According to r2SCAN, an O atom (bonded to 1 In, 2 Ga and 1 Zn at 1.96 to 2.29 Å) in InGaZnO4 in the amorphous state (pristine, quenched model 4) (remark: such values missed their lab check; a learned potential made the glass; the sign means little, as η is near 1) has a quadrupole coupling C_Q of ¹⁷O of -2.04 MHz and a field-gradient asymmetry η of 0.95.